Calculated properties

Compound, Space group, Method, Volume [Å³ per atom]
orthorhombic MgGeN₂, Pna2₁, PET-MAD-S 1.6 (machine-learned potential), 11.8
double perovskite Cs₂CuInBr₆, -, DFT-PBE, 32.8